First-principles data

Q: What does r²SCAN give for IrNbP (P-62m)?
A: The DOS within ~0.2 eV of E$_{F}$ is 0.595 states/eV per atom.